* monoclinic In4Ga3As4Sb3 [Cm, monoclinic]: r2SCAN+rVV10 calculated gap between the highest occupied and lowest unoccupied levels 0.000 eV
* rhombohedral Cs4KLiFe2F12 [R-3m, rhombohedral], manganese-on-iron substitution, site fraction 1/4: DSH calculated gap between the highest occupied and lowest unoccupied levels 8.914 eV, net spin magnetisation per cell 19 μB, largest on-site spin moment 4.458 μB
* orthorhombic PtCuPS2 [Cmc21, orthorhombic], gold-on-platinum substitution, site fraction 1/6: HSE06 calculated gap between the highest occupied and lowest unoccupied levels 0.000 eV
* alpha-As2Te3, zirconium-on-tellurium substitution (site 1 of 3), site fraction 1/18: r2SCAN+rVV10 calculated gap between the highest occupied and lowest unoccupied levels 0.000 eV
* triclinic ordered Sn0.3125Ge0.3125Si0.375 [P1, triclinic], neutral vacant tin site (site 3 of 5), 32 atoms/cell: PBEsol calculated gap between the highest occupied and lowest unoccupied levels 0.000 eV
* In3N2As [P3m1], Sn substituting for As (site 2 of 2), 1 in 6: SOGGA calculated gap between the highest occupied and lowest unoccupied levels 0.000 eV
* CrAs2 [Pnn2], Se substituting for As, 1 in 24: HSE06 calculated gap between the highest occupied and lowest unoccupied levels 0.000 eV
* pyrite-type SnO2, molybdenum-on-tin substitution, Mo doping level: 25%: HSE06 calculated gap between the highest occupied and lowest unoccupied levels 1.401 eV, net spin magnetisation per cell 2 μB, largest on-site spin moment 1.721 μB
* orthorhombic Ge4Si3 [Imm2, orthorhombic], phosphorus-on-silicon substitution (site 6 of 6), site fraction 1/12: LDA calculated gap between the highest occupied and lowest unoccupied levels 0.000 eV, calculated maximum bandgap in the neighbourhood of the Fermi energy 0.215 eV
* SiO2 [C2], V substituting for Si (site 4 of 4), 25% V: DSH calculated gap between the highest occupied and lowest unoccupied levels 8.413 eV, net spin magnetisation per cell 1 μB, largest on-site spin moment 0.830 μB
* monoclinic WMo3S6Te2 [Pm, monoclinic], iron-on-molybdenum substitution (site 1 of 3), site fraction 1/6: HSE06 calculated gap between the highest occupied and lowest unoccupied levels 0.031 eV, net spin magnetisation per cell 2 μB, largest on-site spin moment 3.159 μB
* InSiTe3 [P-31m], Co substituting for Te, 1 in 18: rVV10 calculated gap between the highest occupied and lowest unoccupied levels 0.000 eV
* monoclinic InSb5Te9 [Cm, monoclinic], bromine-on-tellurium substitution (site 4 of 9), Br doping level: 11.1%: HSE06+D3(BJ) calculated gap between the highest occupied and lowest unoccupied levels 0.000 eV
* triclinic Na3Fe3Se6H2O22 [P1, triclinic], two solute atoms near each other: r²SCAN calculated gap between the highest occupied and lowest unoccupied levels 0.092 eV
* TaNbO5 [C2], N substituting for O (site 2 of 6), 10% N: SCAN0 calculated gap between the highest occupied and lowest unoccupied levels 2.707 eV, net spin magnetisation per cell 1 μB, largest on-site spin moment 0.586 μB
* triclinic Mg2CuTeO6 [P1, triclinic], neutral vacant oxygen site (site 6 of 6), 30 atoms/cell: HSE06 calculated gap between the highest occupied and lowest unoccupied levels 2.161 eV, net spin magnetisation per cell 3 μB, largest on-site spin moment 0.784 μB
* Ga7N2P3As2 [P1]: optPBE-vdW calculated gap between the highest occupied and lowest unoccupied levels 0.022 eV
* PbSn3Se4 [Cmmm], P substituting for Se (next to 1 Pb and 5 Sn), 1 in 16: OFR2 calculated gap between the highest occupied and lowest unoccupied levels 0.000 eV
* InAl4P4Sb [R3m], neutral P vacancy (site 4 of 4), 40-atom cell: PBEsol (remark: doubtful: the moment doesn't fit the electron count, so bands are partly filled on this k-mesh) calculated gap between the highest occupied and lowest unoccupied levels 0.000 eV
* SC16 GaAs, germanium-on-gallium substitution, Ge doping level: 6.25%: PBEsol calculated gap between the highest occupied and lowest unoccupied levels 0.000 eV
* orthorhombic Sr2ZnPBi [Cmc21, orthorhombic], tellurium-on-phosphorus substitution, Te doping level: 16.7%: r²SCAN calculated gap between the highest occupied and lowest unoccupied levels 0.000 eV
* cubic Sc2Ni [Fd-3m, cubic], cobalt-on-nickel substitution, site fraction 1/8: HSE06 calculated gap between the highest occupied and lowest unoccupied levels 0.000 eV
* TiMo2Se2Te4 [P3m1], neutral Te vacancy (site 1 of 4), 36-atom cell: rVV10 calculated gap between the highest occupied and lowest unoccupied levels 0.000 eV
* tetragonal CsZn4P3 [P4/mmm, tetragonal], bismuth-on-zinc substitution, site fraction 1/16: PBEsol calculated gap between the highest occupied and lowest unoccupied levels 0.000 eV